Simulation summary

An oxygen divacancy (V(O)–V(O)) in α-quartz GeO₂ (P3₁21, No. 152) (charge +1, spin 1/2, about C1 symmetry, nucleus: Ge with 2 O at 1.78 Å and 1 Ge at 2.56 Å, with the most spin) was studied in PBEsol on HSE06 geometries (remark: this charge is never the stable one), where its quadrupole coupling eQVzz/h of ⁷³Ge equals 31.9 MHz and its net spin on the atom (in its Voronoi cell) equals 0.460 electrons.